Calculated properties

Task: estimate the r2SCAN meta-GGA result for CaO6Sr2W (101) (Pmmn) (remark: perhaps lowered by a distortion).
Answer: surface energy 0.88 J/m²

Task: estimate the r2SCAN+rVV10 result for TeZn (331) (F-43m) (remark: may be polar).
Answer: surface energy 0.60 J/m²
In the lab, TeZn (F-43m) shows a surface energy of 0.56 J/m² ((110) face, fracture energy, fracture experiments).

Task: estimate the r2SCAN meta-GGA result for the (110) surface of BeSiSb2 (I-42d).
Answer: surface energy 0.82 J/m²

Task: estimate the r2SCAN meta-GGA result for AgAl3Zr12 (001) (P4/mmm).
Answer: surface energy 1.64 J/m²

Q: What does r2SCAN+rVV10 give for Ni2SnY2 (013) (Immm) (non-spin-polarized)?
A: The surface energy is 1.56 J/m².

Q: What does r2SCAN+rVV10 give for the (0001) surface of Sn2As2Te5 (P-3m1)?
A: The surface energy is 0.17 J/m².

Task: estimate the r2SCAN+rVV10 result for O12SrW4 (411) (Im-3m).
Answer: surface energy 1.33 J/m²

Task: estimate the r2SCAN+rVV10 result for the (120) surface of AgPd3S4 (P42/m).
Answer: surface energy 0.95 J/m²

Q: What does r2SCAN+rVV10 give for In6PdSn2 (031) (Amm2)?
A: The surface energy is 0.68 J/m².

Task: estimate the r2SCAN meta-GGA result for B2Co9Ge4 (110) (I-42m).
Answer: surface energy 1.58 J/m²

Task: estimate the r2SCAN meta-GGA result for Ba2O7SrTi2 (001) (I4/mmm).
Answer: surface energy 0.40 J/m²

Task: estimate the r2SCAN+rVV10 result for Au4Ca3 (14-50) (R-3).
Answer: surface energy 0.90 J/m²

Q: What does r2SCAN meta-GGA give for the (100) surface of MnNiSi2 (P21)?
A: The surface energy is 1.67 J/m².

Q: What does r2SCAN+rVV10 give for the (0001) surface of SnSiTe3 (P-31m)?
A: The surface energy is 0.16 J/m².

Task: estimate the r2SCAN meta-GGA result for Ba3NaO (001) (Amm2).
Answer: surface energy 0.23 J/m²

Q: What does r2SCAN meta-GGA give for the (21-31) surface of LiPd2PtB (P-62m)?
A: The surface energy is 1.59 J/m².